Simulation summary

Task: estimate the hybrid DFT (HSE06) result for the monoclinic PbCdOCl2(010) surface in P21/c (thickness t = 12.0 Å).
Answer: mean nearest-neighbour distance 2.349 Å, film thickness (nucleus to nucleus) 12.04 Å and closest atom–atom distance 2.209 Å

Task: estimate the hybrid DFT (HSE06) result for MnPd4CuNi3 in Fmm2 (remark: doubtful: it includes the strain energy of another functional's geometry).
Answer: ΔE_mix vs. I4/mmm MnPd4Cu4 and I4/mmm MnPd4Ni4 -0.730 meV per atom